We ran r2SCAN+U on NiTaO$_{4}$ (nickel tantalum oxide) [P2/c] and found that its net spin moment is 0.2 μB per atom.
We ran r2SCAN on lepidocrocite (iron oxyhydroxide) [Cmc2$_{1}$] and found that its net spin moment is 0.0 μB per atom.
We ran r2SCAN on RbMn2SbS [I4mm] and found that its net spin moment is 0.0 μB per atom.
When Rb3Pt4In3 [Cmmm] is calculated with r2SCAN, the net spin moment is 0.0 μB per atom.
When thortveitite (Sc2Si2O7) [C2/m] is calculated with r2SCAN, the net spin moment is 0.0 μB per atom.
We ran r2SCAN on TiVB$_{4}$ (titanium vanadium boride) [Immm] and found that its net spin moment is 0.0 μB per atom.
We ran r2SCAN on O$_{3}$SeTe [Pnma] and found that its net spin moment is 0.0 μB per atom.
We ran PBE on RbAgO [I4/mmm] and found that its net spin moment is 0.0 μB per atom.